HgCd<sub>3</sub>Se<sub>3</sub>Te (P3m1, #156)
functional: PBEsol
atomic volume: 30 Å³/atom

LaNiO<sub>2</sub> (P4/mmm, #123)
functional: r2SCAN
atomic volume: 13 Å³/atom